First-principles data

crystal; symmetry; experiment; method; result
α-As₂Se₃; -; As2Se3 (phase not stated): smallest direct gap 2.0 eV (single crystal, 300 K, optical absorption); HSE06; calculated smallest direct band-gap energy E_g,dir 2.32 eV
Ag₂HfIrO₅; C2/m, #12; -; r²SCAN; calculated smallest direct band-gap energy E_g,dir 0.45 eV
Fe11Ti4O20; C2/c; -; r²SCAN+U; calculated smallest direct band-gap energy E_g,dir 0.95 eV
SrMgTe₂; I4̄2d, #122; -; HSE06; "calculated smallest direct band-gap energy E_g,dir 2.65 eV; calculated fundamental gap including spin–orbit effects 2.52 eV; calculated density 4.16 g cm⁻³; decomposition energy (negative if stable) 153 meV atom⁻¹"
NiAs-type VTe; P63/mmc; -; HSE06; "calculated smallest direct band-gap energy E_g,dir 1.36 eV; calculated density 6.38 g cm⁻³; decomposition energy (negative if stable) -155 meV atom⁻¹"
CaZnSnN₂; P2₁/m, #11; -; r²SCAN; calculated smallest direct band-gap energy E_g,dir 1.44 eV
mullite-type Bi₂Fe₄O₉; -; Bi2Fe4O9 (Pbam): smallest direct gap 2.8 eV (film, optical); HSE06; calculated smallest direct band-gap energy E_g,dir 3.60 eV
C₅N; R3̄c, #167; -; HSE06; calculated smallest direct band-gap energy E_g,dir 1.63 eV
CrSeI; Pmmn, #59; -; HSE06; calculated smallest direct band-gap energy E_g,dir 1.06 eV
Fe₂CrRuO₆; R3, #146; -; r²SCAN+U; calculated smallest direct band-gap energy E_g,dir 0.36 eV
Mo3O4(OH)2; P21/c; -; r²SCAN+U; calculated smallest direct band-gap energy E_g,dir 1.76 eV
ZrSn2O6; Pbcn; -; r²SCAN+rVV10; calculated smallest direct band-gap energy E_g,dir 3.32 eV
Tl₂InTaS₅; P1̄, #2; -; r²SCAN; calculated smallest direct band-gap energy E_g,dir 2.53 eV
Al₂BiSb; P4̄m2, #115; -; r²SCAN+rVV10; calculated smallest direct band-gap energy E_g,dir 1.03 eV
MgAlON; Pca2₁, #29; -; HSE06; calculated smallest direct band-gap energy E_g,dir 4.33 eV
BaCaTiF₇; P2₁/c, #14; -; r²SCAN+U; calculated smallest direct band-gap energy E_g,dir 2.17 eV